Computed values

## Al4 Cu1 Rh1 (space group P3m1)
r2SCAN+D3(BJ) results
density of states within about 0.2 eV of the Fermi level: 0.375 states/eV per atom
Drude plasma energy (mean over directions): 6.795 eV
Drude plasma energy (in the basal plane): 6.746 eV
Drude plasma energy (along c): 6.893 eV
resistivity times mean free path, ρλ (mean over directions): 9.778 10⁻¹⁶ Ω m²
resistivity times mean free path, ρλ (in the basal plane): 9.848 10⁻¹⁶ Ω m²